Simulation summary

| Formula | Space group | Theory | Result |
|---|---|---|---|
| URuGe | Pnma | DFT-r2SCAN | E<sub>f</sub> -0.5 eV per atom |
| Ag<sub>3</sub>Au<sub>3</sub>Sb<sub>2</sub>S<sub>6</sub> | #1 | r²SCAN+rVV10 | energy above the convex hull of competing phases 17 meV/atom |